formula; system; functional; center-to-ligand d_min(P–Cl) [Å]; longest P–Cl distance from the central atom to a ligand [Å]; distance between P and O [Å]; θ(Cl–P–Cl) [°]; minimum bond angle θ(Cl–P–O) [°]; maximum Cl–P–O valence angle [°]
gaseous PCl2(OiPr)⁻; doublet, anion of: dichloro(isopropoxy)phosphine; ωB97X-D3(BJ); 2.365; 2.470; 1.618; 161; 91; 94